First-principles data

Compound; Space group; Case; Functional; Remark; Result
reduced-density amorphous InGaZnO4 (ρ = 4.75 g cm⁻³); -; "O atom (bonded to 2 In and 1 Ga; 3.21 Å from the defect) at interstitial H (charge +1; as a hydroxyl; nearest metals In at 2.7 Å, In at 2.8 Å, Zn at 2.9 Å, In at 3.2 Å and In at 3.6 Å)"; HSE06 on r2SCAN geometries; "such values missed their lab check; a learned potential made the glass; includes a lasting rearrangement of the glass"; ¹⁷O quadrupole coupling constant (C_Q) 4.25 MHz
α-cristobalite SiO2(101) with 4.9 single silanols per nm²; -; "surface O atom (bonded to H and Si, and to Al of the adsorbate; donating an H bond to O; 0.1 Å below the adsorbate-free surface's top heavy atom) beside the adsorbed product of the step O-SiMe3* + AlMe3 → O-AlMe2* + SiMe4 (earlier: SiMe3(NMe2) binds at O-H and loses NMe2 as HNMe2), coverage 0.61 per nm²"; r2SCAN+rVV10; the product may have lower forms; "length of the O–H bond 0.98 Å; length of the O–Si bond 1.68 Å; d(O–Al_ads) 1.99 Å; length of the hydrogen bond donated to oxygen, measured between H and the acceptor 2.16 Å"
monoclinic (P21/c) ZrO2 with La on 6.25% of the cation sites and compensating vacancies on 1.56% of the O sites, with the dopants filling adjacent cation planes in turn, normal to the polar phase's c axis; -; stress-free, Zr30La2O63 cell; HSE06 on r2SCAN+rVV10 geometries; not checked against measurements; "HOMO energy relative to the polar Pca2_1 phase, anion-aligned -0.02 eV; conduction band edge relative to that of the polar Pca21 phase, with levels aligned at the anions -0.09 eV"
gas-phase ion-pair formation e⁻ + GaMe2(OPh) → GaMe2⁺ + OPh⁻ + e⁻; -; -; r2SCAN-D4//ωB97X-D3(BJ); not checked against measurements; thermochemical threshold at 0 K 7.15 eV
β-Si3N4(0001) with 6.0 Si-H and 6.0 NH per nm²; -; reaction aniline → NHPh* + H* (by N-H scission, opening one of the surface's Si-N bonds), 1.50 nm² cell; ωB97M-V//r2SCAN+rVV10; r2SCAN+rVV10 missed its lab check on barriers; "activation barrier relative to the adsorbed state 2.13 eV; transition-state level, with the zero of energy at the separated reactants 1.43 eV"
zirconium(IV) carbide (ZrC); Fm-3m, no. 225; (211) face, 15.4 Å slab, relaxed in the 1×1 cell, a cut that shares one atomic plane's atoms between the two sides, with C outermost on one side and Zr on the other, on the side cut with C outermost, for the Zr atom 1.74 Å below the outermost atom; DFT (r2SCAN); "may depend on the slab's thickness; a molecule has left the face, so the crystal has begun to decompose; r2SCAN probably overstates the clean faces' magnetism"; "z − z_bulk (z along the outward surface normal) -0.20 Å; displacement parallel to the surface from the ideal bulk site 0.04 Å; partial charge from Bader analysis 1.93 e; shortest zirconium-carbon distance 2.16 Å; site-resolved magnetic moment 0.00 Bohr magnetons"
free pair of neutral argon and cesium atoms; -; head-on impact, CM-frame energies, lowest electronic state obtained; scalar-relativistic LDA; not checked against measurements; "distance of closest approach at 1000 eV 0.599 Å; distance of closest approach at 3000 eV 0.407 Å"
wurtzite Al0.67Sc0.33N with Ga on 8.33% of the cation sites; -; (0001) film at 0% biaxial strain, one quasi-random Al28Sc16Ga4N48 cell; r2SCAN+rVV10; -; "mean Born effective charge of Al, ⊥ c 2.64 e; mean Z*_∥(Al), parallel to c 2.76 e; mean Born effective charge of Sc, ⊥ c 3.00 e; mean Z*_∥(Sc), parallel to c 3.25 e; mean Born effective charge of Ga, ⊥ c 2.65 e; mean Z*_∥(Ga), parallel to c 2.85 e"
single-layer MoS2 with 1.4 adsorbed H atoms per nm²; -; reaction H(g) → H(surface), simulation cell with a 1.40 nm² cross-section parallel to the surface; RPBE//r2SCAN+rVV10; not checked against measurements; coverage-averaged reaction energy, 0 → this coverage -0.70 eV
CH3CH(CH2)NCHCNCCH2* on the Ni-terminated δ-Ni2Si(100) surface (axes b < a < c); -; -; optB88-vdW//rev-vdW-DF2; the same calculation in rev-vdW-DF2 missed its lab check; formation energy taking CH4(g), NH3(g) and H2(g) as reference states 8.28 eV
an isolated pair of neutral Rb and Ta atoms; -; lowest electronic state found, relative to the separate atoms; scalar-relativistic ωB97M-V; "not checked against measurements; lacks spin-orbit coupling, which matters here"; "interatomic potential energy U(r) at r = 1.8 Å 9.320 eV; interatomic potential energy U(r) at r = 2 Å 4.357 eV; interatomic potential energy U(r) at r = 2.2 Å 2.094 eV; interatomic potential energy U(r) at r = 2.4 Å 0.918 eV; interatomic potential energy U(r) at r = 2.6 Å 0.188 eV; interatomic potential energy U(r) at r = 2.8 Å -0.234 eV"
Sr-site-substituted SrTiO3 in the perovskite structure (3 Ba per 4 f.u.); -; lowest arrangement found, (001) film clamped to the lattice of SrRuO3, space group P4mm, pseudocubic axes a ≤ b, single domain at 0 K and fixed strain; r2SCAN+rVV10 with PBEsol's Born charges and ε∞; "this method missed its lab check; for one orientation of the dopants; the cell is polar, so this may be a frozen ferroelectric's response; omits the quantum motion that keeps real SrTiO3 non-polar"; "mean zero-frequency dielectric permittivity ε(0) 158; static dielectric constant ε_s normal to the film plane 26.2; static dielectric constant along a 224; b-axis static dielectric constant 224; zero-frequency relative permittivity for E ∥ c 26.2"
Al(CH3)3 surface species on the mixed Al–Ni termination of NiAl(110) with cyclopentadienyl (Cp) preadsorbed at an areal density of 3.7 nm⁻²; -; 1.64 nm² of surface per periodic cell; optB88-vdW//rev-vdW-DF2; a rough estimate, and no saddle; energy barrier for the molecule to penetrate the adlayer, relative to the gas phase 0.28 eV
3C-SiC; F-43m; vacancy of C next to a vacancy of Si, 3C polytype, charge 0, spin 1, about C3v symmetry, nucleus: Si with 4 C at 1.83 to 1.91 Å, 1.83 Å from the atom with the most spin, mean of 6 alike; hybrid DFT (HSE06); -; "atomic spin population (Voronoi partitioning) 0.010 electrons; atomic s spin population ρ_s (PAW sphere) -0.002 electrons; p-orbital spin population in the atom's PAW sphere -0.004 electrons; N_d↑ − N_d↓ in the atom's PAW sphere 0.009 electrons"
polar orthorhombic (Pca21) HfO2; -; (111) film at -3% biaxial strain, single domain, axis 1 the long one and 3 along the polarization as counted from fluorite; DFT (LDA); not checked against measurements; "elastic stiffness coefficient c44 (Voigt notation) 100 GPa; elastic stiffness coefficient c55 (Voigt notation) 114 GPa; elastic stiffness coefficient c66 (Voigt notation) 158 GPa"
hydroxylated hexagonal La2O3(0001) with a surface OH concentration of 10.0 × 10¹⁴ cm⁻²; -; "surface O atom (bonded to 2 La, and to Hf of the adsorbate; 0.2 Å below the adsorbate-free surface's top heavy atom; one of 2 alike) beside the adsorbed product of the step O-H* + O-Hf(NEtMe)3* → (O)2Hf(NEtMe)2* + HNEtMe (earlier: Hf(NEtMe)4 binds at O-H and loses NEtMe as HNEtMe), surface concentration Γ = 0.83 nm⁻²"; r2SCAN on r2SCAN+rVV10 geometries; "one of several forms of this termination; the surface is metastable, as it has a lower form; the product may have lower forms"; "ground-state q_Bader(O) -1.31 e; difference between the highest and lowest initial-state O 1s shifts of like atoms 0.17 eV"
Al(NEt2)3 adsorbed on bare Cu(111); -; undissociated, 0.67 molecules/nm²; rev-vdW-DF2; "the same calculation in r2SCAN+rVV10 missed its lab check; counts from the monomer, though the vapour can be largely dimers"; electronic adsorption energy ΔE_ads, exothermic negative -1.61 eV
the gas-phase dissociation CH⁻ → C + H⁻; -; -; ωB97M-V//ωB97X-D3(BJ); not checked against measurements; E_diss at 0 K 3.93 eV
H3PO4-induced splitting of the Si–N bond in a water-solvated silicon nitride cluster (Si(NH2)2F-NHSiH3); -; 3 additional explicit water molecules, 1 M etchant, associative mechanism; ωB97M-V/SMD//B3LYP-D4; "this method missed its lab check; probably overstates the barrier, as another protonated group would leave first; ωB97M-V's Si-N barriers are far below those from measured etch rates"; "overall free-energy barrier ΔG‡ (25 °C, largest climb from the reactants or any earlier minimum) 26.8 kJ mol⁻¹; log10 of the reaction rate per bond in 1/s from the Eyring equation at 25 °C with 1 M etchant 8.1"
AlN(10-10), with one NH2 on each top Al and one H on each top N; -; "reaction N-AlMeCl* + NH3 → N-AlCl(NH2)* + CH4 (co-reactant's ligand exchange; following N-H* + AlMe2Cl → N-AlMeCl* + CH4; the grafted Al is bonded to one N and one NH2 of the surface), 0.93 nm² cell"; HSE06-D3(BJ)//r2SCAN+rVV10; not checked against measurements; "precursor-state adsorption energy before reaction (negative = bound) -0.45 eV; net reaction energy including product desorption, from separated reactants to separated products -1.01 eV; energy change from the separated reactants to the separated products, at the energetically preferred site found -1.08 eV; reaction energy from separated reactants to adsorbed products, before desorption -1.25 eV; energy needed to release the adsorbed product into the gas phase 0.24 eV"
elemental silicon-I; -; Zn_{Si}-Sn_{Si} associate, charge -1, spin 1/2, about C3v symmetry, nucleus: Si with 1 Zn at 2.33 Å and 3 Si at 2.33 to 2.35 Å, 3.83 Å from the atom with the most spin, mean of 3 alike; PBEsol on HSE06 geometries; the isotropic part lacks core polarization; "isotropic hyperfine interaction with the ²⁹Si nucleus -4.97 MHz; silicon-29 dipolar hyperfine coupling constant (A∥ − A_iso)/2 -3.33 MHz"
the gas-phase dissociative electron attachment e⁻ + Nb(NMe2)2 → Nb(NMe2)⁻ + NMe2; -; -; ωB97M-V//ωB97X-D3(BJ); not checked against measurements; thermochemical threshold at 0 K 2.94 eV
Mo3Al; Pm-3n, no. 223; free-standing 0.6 nm diameter [111] nanowire, periodic Al4Mo12 cell of 16 atoms, current parallel to the wire, at 300 K; DFT (r2SCAN); "not checked against measurements; magnetic here, unlike the bulk, perhaps spuriously; functionals differ widely on its moments; its moments gain little, and may vanish with more k-points"; "Sharvin conductance at a Fermi-level offset of -0.2 eV 1.36 G₀; Sharvin conductance at a Fermi-level offset of -0.1 eV 0.581 G₀; Sharvin conductance at a Fermi-level offset of +0.1 eV 0.653 G₀; Sharvin conductance at a Fermi-level offset of +0.2 eV 0.802 G₀"
perovskite SrTiO3 with 1 Hf for Ti in 4 formula units; -; (110) film at 0% biaxial strain, space group P1, pseudocubic axes a ≤ b; r2SCAN+rVV10; "this method missed its lab check; for one orientation of the dopants; the cell is polar, so this may be a frozen ferroelectric's response; r2SCAN+rVV10 missed a lab check of how strain shifts anatase's soft mode; omits the quantum motion that keeps real SrTiO3 non-polar"; "soft-mode frequency along the a axis 95 cm-1; soft phonon frequency for polarization along b 31 cm-1; soft-mode wavenumber along c 141 cm-1; Δε_soft/ε_ion along a 0.18; b-axis soft-mode contribution normalized to the b-axis ionic dielectric constant 0.10; c-axis soft-mode contribution normalized to the c-axis ionic dielectric constant 0.12"